{"formula": "GdMgSn", "sg": "I4/mmm", "case": "(114) surface", "xc": "r²SCAN", "work function [eV]": 3.7}
{"formula": "HfSc2N3", "sg": "P-3m1, #164", "case": "(10-12) surface plane", "xc": "r²SCAN", "work function [eV]": 2.0}
{"formula": "Hg2Sr3", "sg": "P4/mbm, #127", "case": "(210) surface plane", "xc": "r²SCAN", "work function [eV]": 2.6}
{"formula": "Cr2Nb4Si5", "sg": "Ibam, #72", "case": "(110) surface plane", "xc": "r²SCAN", "work function [eV]": 4.9}
{"formula": "Ta2Hf2C3", "sg": "R-3m, #166", "case": "(10-14) surface plane", "xc": "LDA", "work function [eV]": 3.8}
{"formula": "LaBa3O4", "sg": "C2/m, #12", "case": "(001) surface plane", "xc": "r²SCAN", "work function [eV]": 2.6}
{"formula": "In4Au3Rb", "sg": "P4/mmm, #123", "case": "(101) surface plane", "xc": "r²SCAN", "work function [eV]": 3.2}
{"formula": "SnMnCu2", "sg": "Fm-3m, #225", "case": "(331) surface plane", "xc": "r²SCAN", "work function [eV]": 4.2}
{"formula": "AlFe4Y", "sg": "F-43m, #216", "case": "(110) surface plane", "xc": "r²SCAN", "work function [eV]": 3.6}
{"formula": "AlMnCo2", "sg": "Fm-3m, #225", "case": "(331) surface plane", "xc": "r²SCAN", "work function [eV]": 4.4}
{"formula": "Al2AgPr", "sg": "R-3m, #166", "case": "(01-12) surface plane", "xc": "r²SCAN", "work function [eV]": 3.4}
{"formula": "Al3FeMn2", "sg": "P4/mmm, #123", "case": "(103) surface plane", "xc": "r²SCAN", "work function [eV]": 4.6}
{"formula": "InAu4Sb3", "sg": "Cmmm, #65", "case": "(201) surface plane", "xc": "r2SCAN+rVV10", "work function [eV]": 4.7}
{"formula": "SnV3", "sg": "Pm-3n, #223", "case": "(100) surface plane", "xc": "r²SCAN", "work function [eV]": 4.0}
{"formula": "Ru3YB2", "sg": "P6/mmm, #191", "case": "(30-31) surface plane", "xc": "r²SCAN", "work function [eV]": 4.0}
{"formula": "V3Mn3Si2", "sg": "R32", "case": "(10-10) surface", "xc": "r²SCAN", "work function [eV]": 4.1}